Calculated properties

Within hybrid DFT (HSE06), a Si vacancy with added 3 H near the interface of Si4O5N2 on Si(001) (1.0 Å into the Si from interface 1) (remark: one site in one model; its rebonding leaves an atom further out short of a bond; not checked against measurements) is found to have a −ΔE for the capture of 3 free H atoms, with q = +2 before and after capture of 7.99 eV.

Within DFT (r2SCAN), V_Ga + 3 H near the Al2O3/GaN(0001) interface (3.4 Å into the GaN from interface 1, the Ga face, (0001), of GaN against Al2O3) (remark: one site in one model; the defect moves or rebonds away from this site; includes a wider rearrangement of the stack; not checked against measurements) is found to have a −ΔE for the capture of 3 free H atoms, with q = +2 before and after capture of 11.02 eV, a −ΔE for the capture of 3 free H atoms, with q = +1 before and after capture of 13.62 eV, an E_bind (positive = bound) referenced to 3 H atoms in vacuum, EF = EV of GaN of 10.42 eV and an E_bind (positive = bound) referenced to 3 H atoms in vacuum, EF = (E_VBM + E_CBM)/2 of GaN of 13.67 eV.